DFT results

Task: estimate the PBE result for InN<sub>2</sub>Sc [R-3m] (+1.5% uniaxial strain along [1-100]).
Answer: mean transverse strain -0.335 %

Task: estimate the rev-vdW-DF2 result for MoTe<sub>4</sub>W [P-6m2].
Answer: shear modulus (Hill average) 31.98 GPa, Young's modulus (Hill average) 75.81 GPa, elastic constant C11 129.6 GPa, elastic constant C12 28.66 GPa and elastic constant C13 11.82 GPa

Task: estimate the WC result for GePt<sub>2</sub>Si [Pmc2<sub>1</sub>].
Answer: density of states within about 0.2 eV of the Fermi level 0.248 states/eV per atom

Task: estimate the PBEsol result for Mg<sub>3</sub>S<sub>3</sub>Se<sub>4</sub>Zn<sub>4</sub> [Imm2] (-4.5% biaxial strain in the (001) plane).
Answer: electron effective mass 0.16 m_e